At the ωB97M-V/C-PCM//B3LYP-D4 level, the process HF + SiCl₂(OH)₂ → HCl + SiFCl(OH)₂ in the aqueous phase (1 mol dm⁻³ in pure water, undissociated forms, no explicit solvent) (remark: checked against only a few measurements) shows a Gibbs energy of reaction at 25 °C of -48.2 kJ/mol.
At the optB88-vdW//PBE0-D3(BJ) level, the gas-phase reaction Si(CH3)3(N(C(CH3)(NCH(CH3)2))(CH(CH3)2)) → CH3CH(CH3)NC(CH3)NC(CH3)CH3 + SiH(CH3)3 (remark: the same calculation in ωB97M-V missed its lab check on main-group barriers) shows an activation enthalpy at 298 K (one step) of 197.8 kJ/mol.
At the scalar-relativistic PBE0 level, the He + Nb system (two neutral atoms in free space) (lowest state found, E(AB) − E(A) − E(B)) (remark: not checked against measurements) shows an interaction energy (1.3 Å apart) of 4.901 eV, an interaction energy (1.4 Å apart) of 2.939 eV, an interaction energy (1.5 Å apart) of 1.716 eV, an interaction energy (1.6 Å apart) of 0.977 eV, an interaction energy (1.8 Å apart) of 0.305 eV and an interaction energy (2 Å apart) of 0.117 eV.
At the PBEsol + Boltzmann transport with a constant relaxation time level, HfNiSi (space group Pnma) (r2SCAN structure, axes b < a < c) (remark: the same calculation in r2SCAN missed its lab check on Hall coefficients for a constant mean free path; a component's sign depends on the scattering that is assumed) shows an ordinary weak-field Hall coefficient at 295 K (negative if electron-like) (field along a) of -121 ×10⁻¹⁰ m³/C, an ordinary weak-field Hall coefficient at 295 K (negative if electron-like) (field along b) of 16.8 ×10⁻¹⁰ m³/C, an ordinary weak-field Hall coefficient at 295 K (negative if electron-like) (field along c) of 80.8 ×10⁻¹⁰ m³/C and an ordinary weak-field Hall coefficient at 295 K (negative if electron-like) (averaged over directions) of -7.76 ×10⁻¹⁰ m³/C.